zinc-blende gallium monoarsenide, vacancy-Te pair (v(Ga)–Te(As)), most stable geometry for each charge state; HSE06 (remark: it may have changed its form); charge transition level ε(-1/-2) relative to the VBM at -2% biaxial strain in the (001) plane, most favorable defect orientation: 0.466 eV
HfZrO4 (Pc), Ga on Hf's site next to W on Hf's site, an ordered alloy, in its lowest form at each charge; DD-r2SCAN (remark: not checked against measurements); ε(+/0) − E_v: 3.62 eV; pressure coefficient of ε(+1/0) − E_V: 5 meV/GPa; ∂(E_CBM − ε(+1/0))/∂P: 8 meV/GPa
pentatitanium trisilicide (P63/mcm, No. 193), vacancy-assisted Bi migration, substituting for Ti, as a complex with a vacant Ti site; RPBE on r2SCAN geometries (remark: not checked against measurements; activation energies built on it missed their lab check); energy barrier for migration parallel to [001]: 2.29 eV; upper limit on the migration energy for diffusion in all three dimensions: 3.39 eV; energy of the highest solute–vacancy exchange transition state above the lowest-energy solute–vacancy pair: 2.29 eV
vacancy-compensated Al-doped ZnO in the layered hexagonal phase, kept flat, with 8.33% Al and 4.17% vacancies per cation site, unstressed, disorder represented by a single Zn42Al4O48 quasirandom cell; r2SCAN+rVV10; a: 3.399 Å; c-axis length: 4.397 Å
perovskite BaZrO3 with 1 In for Zr and 1 Nb for Zr in 8 formula units, lowest arrangement found, stress-free, space group P-1, pseudocubic axes a ≤ b ≤ c, single domain at 0 K and fixed strain; PBEsol (remark: not checked against measurements; its symmetry isn't settled); secant permittivity along a between ±1 MV/cm: 74.9; electric-field-induced polarisation in the a direction at 1 MV/cm: 6.54 μC/cm²; dielectric energy density under a field of 1 MV/cm applied along a: 3.10 J/cm³
gas-phase dissociation NbCl5(SMe2) → NbCl4(SMe2) + Cl; B2GP-PLYP-D3(BJ)//ωB97X-D3(BJ) (remark: not checked against measurements); BDE(0 K): 3.01 eV
isolated Mo adatom on Ta(110) whose top layer contains Ti at a fraction of 1/4; transition-state theory on RPBE with PBEsol's prefactor (remark: not checked against measurements; the added element's arrangement is assumed); hopping rate per path in the easiest direction at 25 °C: 12 s⁻¹
conversion of one adsorbed N2H4 to 2 adsorbed NH2 species on the molybdenum (110) surface precovered by (CH3)3CN at an areal density of 2.9 per nm², surface cell area 1.75 nm²; r2SCAN+rVV10//rev-vdW-DF2 (remark: the same calculation in rev-vdW-DF2 missed its lab check on clean surfaces' barriers; the clean surface's cell may differ in width); transition-state destabilisation relative to the clean surface, both energies referenced to the gas (positive = less stable): 0.64 eV